Simulation summary

Compound & Symmetry & System & Theory & Remark & Surface energy [J/m2] & observed \\
\hline
TaNbP2 & Imm2 & (100) surface, 10.0 Å film & PBE & - & 2.69 & - \\
TaNb$_{2}$C$_{3}$ & Immm & (010) facet, 8.9 Å film & MACE-MPA-0 (machine-learned potential) & - & 1.68 & - \\
NbReSi & P-62m & (10-10) surface, 6.0 Å film & MACE-MPA-0 (machine-learned potential) & - & 2.63 & - \\
CoCuGe$_{2}$ & Pmn2$_{1}$ & (100) facet, 7.0 Å film & r²SCAN & - & 1.48 & - \\
PdNiSi & P-62m & (10-10) facet, 15.9 Å film & PET-OMat-S (machine-learned potential) & - & 1.67 & - \\
corundum-type lutetium sesquisulfide & - & (0001) facet, 12.0 Å film & MACE-MPA-0 (machine-learned potential) & - & 0.36 & - \\
alpha-PbO2-type titanium(IV) oxide & - & (100) facet, 9.0 Å film & MACE-MPA-0+D3(BJ) (machine-learned potential) & - & 1.48 & TiO2 (rutile, P42/mnm): mean surface energy = 2.2 J/m² (calorimetry) \\
vanadium(III) nitride & F-43m & (110) facet, 4.6 Å film & r²SCAN+rVV10 & doubtful: it includes the strain energy of another functional's geometry & 1.93 & - \\
Li3Al2 & R-3m & (0001) surface, 4.7 Å film & r²SCAN & doubtful: it includes the strain energy of another functional's geometry & 0.77 & - \\
PtPdSi2 & Pmn21 & (100) surface, 3.5 Å film & PBE & doubtful: it includes the strain energy of another functional's geometry & 1.14 & - \\
beta-antimony dioxide & - & (001) facet, 14.3 Å film & r²SCAN & - & 1.80 & - \\
ZrTa$_{2}$C$_{3}$ & Immm & (010) facet, 9.1 Å film & r²SCAN & doubtful: it includes the strain energy of another functional's geometry & 1.56 & - \\
Co & Fm-3m & (001) surface, 15.6 Å film & EAM (force field) & - & 2.47 & Co (Fm-3m): mean surface energy = 2.282 J/m² (high temperature, near melting point) \\
stishovite (silicon(IV) oxide) & - & (001) facet, 6.7 Å film & PBE+D3(BJ) & doubtful: it includes the strain energy of another functional's geometry & 3.08 & SiO2 (phase not stated): mean surface energy = 0.3 J/m² \\
AgAl$_{3}$ & C2/m & (001) facet, 4.8 Å film & PBE & doubtful: it includes the strain energy of another functional's geometry & 0.87 & - \\
CsAg$_{3}$S$_{2}$ & C2/m & (100) facet, 7.3 Å film & MACE-MPA-0 (machine-learned potential) & - & 0.39 & - \\
InGaAlP$_{3}$ & P3m1 & (11-20) facet, 5.9 Å film & PET-MAD-S 1.6 (machine-learned potential) & - & 0.87 & - \\
GeSiO4 & C2221 & (110) surface, 5.0 Å film & r²SCAN & - & 0.71 & - \\
InGaNAs & P3m1 & (11-20) facet, 5.6 Å film & PBEsol & - & 0.70 & - \\
ZnTi$_{4}$As$_{4}$Se & I4/mmm & (001) facet, 10.1 Å film & PBEsol & - & 0.60 & - \\
AuGa2 & Fm-3m & (110) surface, 11.0 Å film & PBEsol & doubtful: it includes the strain energy of another functional's geometry & 0.93 & - \\
Hf3ZrN4 & Imm2 & (100) surface, 4.7 Å film & PBE & - & 2.46 & - \\
RuCuBC & Amm2 & (010) facet, 5.3 Å film & rev-vdW-DF2 & doubtful: it includes the strain energy of another functional's geometry & 1.99 & - \\
NiCu$_{5}$ & C2/m & (100) facet, 8.2 Å film & r²SCAN & - & 1.63 & - \\